Simulation summary

orthorhombic beryllium silicon nitride (space group Pna21), Ti_Si center, 1 of 8 replaced | r2SCAN | calculated maximum gap around the Fermi energy 4.083 eV | calculated HOMO-LUMO gap 4.083 eV